First-principles data

Formula; Space group; System; Functional; Peak thermoelectric power factor for electron doping [μW/(cm K²)]
Cu2ZnSiTe2S2; C2; -; a model fitted to full electron-phonon transport (PBEsol, on bands fitted to HSE06's, with spin-orbit coupling); 10
Cu2InAlS4; I-4; -; a model fitted to full electron-phonon transport (PBEsol, on bands fitted to HSE06's); 7.7
ordered CdTe0.25Se0.75; Pmm2; -; a model fitted to full electron-phonon transport (PBEsol, on bands fitted to HSE06's); 7.9
Ba3AlAs3; Cmce; -; a model fitted to full electron-phonon transport (PBEsol, on bands fitted to HSE06's); 4
Zn2Al2S5; C2; carriers: electrons; a model fitted to full electron-phonon transport (PBEsol, on bands fitted to HSE06's); 8.7
HgCd3S4; P-43m; -; a model fitted to full electron-phonon transport (PBEsol, on bands fitted to HSE06's); 4.3